DFT results

crystal & case & theory & remark & core-level Ru 3d5/2 binding-energy shift (relative to the substrate's own line) [eV] & initial-state part of the Ru 3d5/2 shift (relative to the substrate's own line) [eV] & final-state (screening) part of the Ru 3d5/2 shift (relative to the substrate's own line) [eV] \\
\hline
bare RuAl(110) & surface Ru atom (bonded to 6 Al and 4 Ru, and to Ti and I of the adsorbate; 0.1 Å above the adsorbate-free surface's top heavy atom; one of 2 alike) beside reacted TiI4 (split into I3Ti (on Al and Ru) and I (on Al and Ru)), coverage 1.00 per nm² & r²SCAN ΔSCF on r²SCAN+rVV10 geometries & its lab check passed, but had no case like this; other products may be lower & 0.46 & 0.41 & 0.05 \\